{"formula": "gaseous MoCl(NCMe)", "case": "name: (acetonitrile)chloromolybdenum", "xc": "G0W0@ωB97X-D3(BJ)//ωB97X-D3(BJ)", "remark": "not checked against measurements; a ground state's spin is unsure", "binding energy of the occupied level numbered 1 from the HOMO, degenerate sets counted once [eV]": 7.1, "binding energy of the occupied level numbered 2 from the HOMO, degenerate sets counted once [eV]": 7.2, "binding energy of the occupied level numbered 3 from the HOMO, degenerate sets counted once [eV]": 7.9, "binding energy of the occupied level numbered 4 from the HOMO, degenerate sets counted once [eV]": 9.8, "binding energy of the occupied level numbered 5 from the HOMO, degenerate sets counted once [eV]": 10.3, "binding energy of the occupied level numbered 6 from the HOMO, degenerate sets counted once [eV]": 10.6}